First-principles data

With DFT (PBEsol), we obtain for the hexagonal Ag1 Er1 Si1(10-10) surface (P-62m, hexagonal) (6.0 Å film) a work function of 3.04 eV.

Calculations on monoclinic Mo5 Nb2 Ta1 W1 (Cm, monoclinic) with DFT (r2SCAN) yield a volume of 16.3 Å³ per atom.